Calculated properties

detailed balance with unit sticking on r2SCAN+rVV10//rev-vdW-DF2 run on C2H4 adsorbed on the Mo/N-terminated (001) surface of β-Mo2N (remark: the same calculation in rev-vdW-DF2 missed its lab check on binding energies) finished: lg(k_des/s⁻¹) at T = 200 °C = -1.6, lg(k_des/s⁻¹) at T = 300 °C = 1.5, lg(k_des/s⁻¹) at T = 400 °C = 3.8
optB86b-vdW run on monolayer PtS2 on a polar monolayer of α-In2Se3-type Ga2S3, 1×1 on 1×1 cells, the polar layer strained to fit, the polar layer's dipole away from PtS2, which lies on its sixfold side (remark: not checked against measurements) finished: valence band maximum with respect to the top-surface vacuum level = -6.364 eV, CB edge position vs. top vacuum level = -5.222 eV
HSE06 on r2SCAN geometries run on amorphous 1:4:1 indium-gallium-zinc oxide, Zn atom (bonded to 4 O; 3.54 Å from the defect) at interstitial H (charge -1; as a hydroxyl; nearest metals Ga at 2.4 Å, Zn at 2.6 Å, In at 2.8 Å, In at 2.9 Å and Ga at 3.2 Å) (remark: such values missed their lab check; a learned potential made the glass; metals trap two of the electrons, and in HSE06 such forms are almost never as stable as charge +1) finished: ⁶⁷Zn quadrupole coupling constant (C_Q) = 22.4 MHz
r2SCAN on r2SCAN+rVV10 geometries run on OH-terminated α-cristobalite SiO2(101) bearing 4.9 single Si–OH groups per square nanometer, Cl atom (in BCl3HHfO2; bonded to Hf; one of 3 alike) of the adsorbed product of the step B-O-H* + HfCl4 → B-O-HfCl3* + HCl (earlier: BCl3 binds at O-H and loses Cl as HCl, then H2O replaces the grafted group's Cl with OH, releasing HCl (twice)), areal coverage of 0.61 per square nanometer (remark: the product may have lower forms) finished: ground-state Bader charge of Cl = -0.60 e, Bader charge of Cl with the core hole (hole charge included) = 0.12 e, number of electrons gained by the adsorbate on core-hole formation from Bader analysis, which overestimates the charge transfer = 0.10, max–min spread in initial-state Cl 2p3/2 chemical shifts among like atoms = 0.14 eV
r2SCAN+rVV10 run on bare Mo(110), surface Mo atom (bonded to 10 Mo, and to W and Cl of the adsorbate; level with the adsorbate-free surface's top heavy atom; one of 3 alike) beside the adsorbed product of the step WCl4* → WCl3* + Cl* (earlier: WCl5 dissociates at its bond to Cl), coverage 0.89 per nm² (remark: the product may have lower forms) finished: shortest Mo–Mo bond length = 2.67 Å, longest Mo–Mo bond length = 3.20 Å, length of the Mo-W bond to the adsorbed species = 2.50 Å, length of the Mo-Cl bond to the adsorbed species = 2.75 Å
HSE06//r2SCAN+rVV10 run on single Zr adatom on a MoS2 monolayer (remark: the same calculation in r2SCAN+rVV10 missed its lab check on barriers; the adatom is metastable, as it's lower once it enters or rearranges the surface; it may sink or react before it hops; assumes that the spin changes freely along the path) finished: Ea for hopping along the fast-diffusion direction = 0.663 eV
G0W0@r2SCAN + r2SCAN+rVV10 relaxation energies run on AlSb (F-43m), Cl on Sb's site (remark: a charge may not be stable; spin-orbit coupling matters here, and is left out; not converged with the cell's size; not checked against measurements) finished: (2-/0) transition level above the valence band = 1.68 eV
B2GP-PLYP-D3(BJ)//ωB97X-D3(BJ) run on C2H5 + H⁺ + 2e⁻ channel in the electron ionization of gas-phase C2H6, parent molecule: ethane (remark: this method's mean absolute error is over its lab check's limit) finished: thermochemical onset at 0 K = 17.76 eV
r2SCAN+rVV10 run on P21/c Hf0.5Zr0.5O2 with N substituting on 3.12% of anion sites, charge-balanced by O vacancies at 1.56% site concentration, polar-phase (001) in-plane lattice, ε∥ = +2%, this phase in its lowest-energy epitaxial orientation, single quasirandom Hf16Zr16O61N2 supercell (remark: not checked against measurements) finished: shortest pseudocubic lattice parameter = 5.141 Å, intermediate edge length of the pseudocubic cell = 5.142 Å, pseudocubic long-axis length = 5.352 Å
DFT-r2SCAN run on amorphous In-Ga-Zn oxide (In:Ga:Zn = 1:2:1), Ga atom (neighbours O at 1.83, 1.84, 1.89 and 1.92 Å; nearest metal Ga at 2.73 Å; 2.02 Å from the defect) at an O vacancy (charge +1; the missing O was bonded to 1 In and 2 Ga; nearest metals In at 1.7 Å, Ga at 2.0 Å, Ga at 2.0 Å, Ga at 3.6 Å and Ga at 3.8 Å) (remark: not checked against measurements; a learned potential made the glass; this method's Ga and In couplings were 30 to 70% too small in two measured radicals; the isotropic part lacks core polarization; this form is never the stable one in HSE06) finished: ⁶⁹Ga isotropic hyperfine coupling constant = 60.4 MHz, smallest-magnitude principal value of the ⁶⁹Ga hyperfine tensor = 51.9 MHz, principal ⁶⁹Ga hyperfine coupling constant of intermediate magnitude = 54.5 MHz, ⁶⁹Ga hyperfine principal value (largest in magnitude) = 75.0 MHz
DFT-HSE06 run on wurtzite GaN (P63mc), Mg on Ga's site next to interstitial F, in its lowest form at each charge (remark: not checked against measurements) finished: (2-/-) double acceptor level above the valence band = 1.39 eV, pressure coefficient of ε(-1/-2) − EV = -4 meV/GPa, pressure derivative of the (-1/-2) level depth below the conduction-band minimum = 42 meV/GPa
LAK on r2SCAN geometries run on N-doped Ge (Fd-3m, 2.0×10²⁰ cm⁻³, 0.463 at.% substitutional N), periodically doped with neutral impurities, r2SCAN cell parameters from before doping, excluding SOC, CB edge read at the L point (remark: not checked against measurements) finished: doped-to-undoped conduction band velocity ratio at the filling level for one electron per dopant, corrected for supercell band folding = 0.80, unfolded conduction band (CB) weight at the Fermi level for an electron density equal to the dopant density = 79 %, N contribution to the conduction band at the energy reached by filling it with one electron per dopant = 1.8 %, contribution of the replaced host atom to the conduction band before doping, at the Fermi level for one electron per dopant = 0.5 %
HSE06 on r2SCAN+rVV10 geometries run on HfO2:La,Y (P21/c monoclinic), La on 6.25% and Y on 6.25% of cation sites, compensating vacancies on 3.12% of O sites, fully relaxed, single Hf28La2Y2O62 SQS (remark: not checked against measurements) finished: highest occupied electronic level measured from that of the polar Pca2_1 structure, with energies lined up at the anions = 0.00 eV, CBM relative to the polar Pca21 phase's CBM, anion-aligned = -0.45 eV
ωB97M-V//ωB97X-D3(BJ) run on gas-phase dissociative electron attachment e⁻ + ZnMe(OH) → ZnMe + OH⁻ (remark: not checked against measurements) finished: thermochemical onset at 0 K = 2.66 eV
r2SCAN-D4//ωB97X-D3(BJ) run on gas-phase ion-pair formation e⁻ + MgCl(SMe) → MgCl⁺ + SMe⁻ + e⁻ (remark: not checked against measurements) finished: thermochemical onset at 0 K = 9.10 eV
r2SCAN-D4//ωB97X-D3(BJ) run on gas-phase dissociative electron attachment e⁻ + Zr(NEtMe)4 → Zr(NEtMe)3 + NEtMe⁻ (remark: not checked against measurements) finished: thermochemical onset at 0 K = 3.03 eV
r2SCAN with semicore states run on amorphous 2:1:1 indium-gallium-zinc oxide, O atom (bonded to 3 In and 1 Ga at 1.85 to 2.36 Å), defect-free quenched configuration #3 (remark: such values missed their lab check; a learned potential made the glass) finished: ¹⁷O quadrupole coupling C_Q (eQV_zz/h) = -2.51 MHz
PBEsol on rescaled r2SCAN geometries run on orthorhombic titanium disilicide (Cmcm) (remark: not checked against measurements) finished: bulk Sharvin conductance per unit area in the [100] direction at 300 K = 0.378 ×10¹⁵ S/m²
r2SCAN+rVV10//rev-vdW-DF2 run on reaction Hacac* → acac* + H* on Al-terminated RuAl(100), Hacac: acetylacetone (enol), acac: acetylacetonate (remark: the same calculation in rev-vdW-DF2 missed its lab check) finished: activation energy (Ea) relative to the adsorbed reactant state = 1.21 eV, transition-state energy relative to the gas-phase reactant = -1.44 eV
DFT-PBEsol run on P21/c HfO2 with N substituting on 6.25% of anion sites, charge-balanced by O vacancies at 3.12% site concentration, Hf32O58N4 cell at its equilibrium lattice parameters (remark: not checked against measurements) finished: mean optical dielectric constant = 5.10
transition-state theory on HSE06-D3(BJ)//r2SCAN+rVV10 run on amorphous Al2O3 with 7.2 OH/nm², reaction [C2H3O2]* + MoOCl4 → Cl* + [C2H3O2]MoOCl3* at a full inhibitor layer of acetic acid (bound by AcOH + OH* → C2H3O2* + H2O; 5.4 per nm²), less one molecule per cell,, 10 Pa gas pressure, 1.11 nm² cell (remark: not checked against measurements; one patch of a glass that a learned potential made; the product can fall back, so it assumes a further step that takes 1 s; the reference layer relaxed to a lower form; the slab has a lower form; with estimated vibrations) finished: lg(r_net / s⁻¹) per site, competing pathways excluded, T = 250 °C = -12.6, lg(r_net / s⁻¹) per site, competing pathways excluded, T = 400 °C = -12.7, lg(r_net / s⁻¹) per site, competing pathways excluded, T = 550 °C = -12.7
r2SCAN with semicore states run on amorphous 1:3:2 indium-gallium-zinc oxide, O atom (bonded to 1 In, 1 Ga and 2 Zn at 1.87 to 2.21 Å), defect-free quenched configuration #4 (remark: such values missed their lab check; a learned potential made the glass) finished: ¹⁷O quadrupole coupling C_Q (eQV_zz/h) = 2.57 MHz
HSE06-D3//r2SCAN+rVV10 run on MoO2Cl2/a-HfO2 with 6.7 surface OH groups per nm², molecular adsorbate, areal density 0.84 nm⁻² (remark: not checked against measurements; one small patch, and a learned potential made the glass) finished: adsorption energy (negative if bound) = -1.88 eV
r2SCAN on r2SCAN+rVV10 geometries run on p(2×2) asymmetric-dimer reconstruction of clean Si(100), C atom (in C4F6, which has no bond to the surface; bonded to F and 2 C; one of 2 alike) of reacted octafluorocyclobutane (split into C4F6 (with no bond to the surface) and 2 × F (on Si)), areal coverage of 0.85 per square nanometer (remark: other products may be lower; less sure, as electrons probably drifted into a level that the hole pulls down) finished: Bader charge of C with the core hole (hole charge included) = -0.32 e, number of electrons gained by the adsorbate on core-hole formation from Bader analysis, which overestimates the charge transfer = 0.11